Calculated properties

TASK predicts that missing O atom near the interface of amorphous La2O3 with amorphous HfO2 (1.2 Å from interface 1 in a-La2O3, coordinated by 1 Hf and 3 La) (remark: one site in one model; shallow levels aren't counted; includes a wider rearrangement of the stack; a lower structure may be missing) has a most stable defect charge state with the Fermi energy at the amorphous La2O3 valence-band edge of 2 e and a stable defect charge for the Fermi level at the bottom of the conduction band of amorphous La2O3 of -2 e.
HISS predicts that missing O atom near the interface of amorphous La2O3 with amorphous SiO2 (at a depth of 1.6 Å in amorphous SiO2 from interface 1) (remark: one site in one model; shallow levels aren't counted; the defect moves or rebonds away from this site) has a most stable defect charge state with the Fermi energy at the amorphous La2O3 valence-band edge of 2 e and a stable defect charge for the Fermi level at the bottom of the conduction band of amorphous La2O3 of 0.00 e.